r2SCAN run on Sr2Tl3Bi3 (Fmmm) finished: energy of formation = -0.5 eV/atom
r2SCANh run on CrO2 (C2/m) finished: energy of formation = -2.1 eV/atom; vs lab value: CrO2 (P42/mnm): formation enthalpy -598 kJ/mol (298 K)
r2SCAN+rVV10 run on monoclinic InKS₄Sc₂ (P2/m, monoclinic) finished: energy of formation = -1.8 eV/atom
r2SCAN run on orthorhombic H₂O₂Zn (Pmn2₁, orthorhombic) finished: energy of formation = -1.2 eV/atom; vs lab value: H2O2Zn (orthorhombic, P212121): formation enthalpy -644 kJ/mol
PBE run on cubic RhZr (Pm3̄m, cubic) finished: energy of formation = -0.8 eV/atom
PBE run on hexagonal HPZr (P6₃/mmc, hexagonal) finished: energy of formation = -0.9 eV/atom
r2SCAN run on orthorhombic BRuTa (Pmma, orthorhombic) finished: energy of formation = -0.7 eV/atom
PBE run on VBrCl2 (C2/m) finished: energy of formation = -1.2 eV/atom
r2SCAN run on CaCr2Se4 (Imma) finished: energy of formation = -1.2 eV/atom
r2SCAN+D4 run on rhombohedral AgBiTe₂ (R3̄m, rhombohedral) finished: energy of formation = -0.2 eV/atom
PBE run on BaGe (Cmcm) finished: energy of formation = -0.6 eV/atom
r2SCAN+D4 run on triclinic Br₂H₂S₂ (P1̄, triclinic) finished: energy of formation = -0.1 eV/atom
r2SCAN+rVV10 run on orthorhombic KS₄TiY (Pmma, orthorhombic) finished: energy of formation = -1.8 eV/atom
r2SCAN run on trigonal KNaO₄S (P3̄m1, trigonal) finished: energy of formation = -2.0 eV/atom
PBE0 run on tetragonal BeCaF₄ (I4₁/amd, tetragonal) finished: energy of formation = -3.8 eV/atom
r2SCAN run on hexagonal BiIrTb (P6₃mc, hexagonal) finished: energy of formation = -0.7 eV/atom
HSE06 run on monoclinic AgF₆K₂ (C2/m, monoclinic) finished: energy of formation = -1.8 eV/atom
r2SCAN run on tetragonal Ge₆Hf₄Ir₅Os₂ (I4/mmm, tetragonal) finished: energy of formation = -0.7 eV/atom
r2SCAN run on InAlN2 (Pna21) finished: energy of formation = -0.9 eV/atom
r2SCAN run on monoclinic As₄Cr₃NiSr₂ (C2/m, monoclinic) finished: energy of formation = -0.7 eV/atom
r2SCAN run on UIr2Si2 (P4/nmm) finished: energy of formation = -1.0 eV/atom
r2SCANh run on PbF2 (Fm-3m) finished: energy of formation = -2.6 eV/atom; vs lab value: formation enthalpy -675.99 kJ/mol, or -2.3354 eV/atom (beta, 298.15 K)
r2SCAN run on monoclinic CuF₄K₂ (P2₁/c, monoclinic) finished: energy of formation = -2.5 eV/atom
r2SCAN run on rhombohedral Al₂C₃N₃O₃Re (R3, rhombohedral) finished: energy of formation = -0.8 eV/atom
r2SCAN run on orthorhombic Fe₂O₄V (Imma, orthorhombic) finished: energy of formation = -2.0 eV/atom
HSEsol run on AgCuIn2Te4 (I-4) finished: energy of formation = -0.4 eV/atom
r2SCAN run on rhombohedral K₄O₁₂Sb₃V (R3̄m, rhombohedral) finished: energy of formation = -1.9 eV/atom
vdW-DF-cx run on monoclinic Bi₂Br₃Cu (C2/m, monoclinic) finished: energy of formation = -0.3 eV/atom
r2SCAN+rVV10 run on monoclinic Bi₄MnSe₇ (C2/m, monoclinic) finished: energy of formation = -0.5 eV/atom
r2SCAN run on rhombohedral Cu₈Ga₉Sr₂ (R3̄m, rhombohedral) finished: energy of formation = -0.2 eV/atom
PBE run on Li2BeCl4 (Ama2) finished: energy of formation = -1.6 eV/atom; vs lab value: Li2BeCl4 (phase not stated): formation enthalpy -1320 kJ/mol (298 K)
r2SCAN+rVV10 run on orthorhombic K₄PdSSe₄ (Pmm2, orthorhombic) finished: energy of formation = -1.0 eV/atom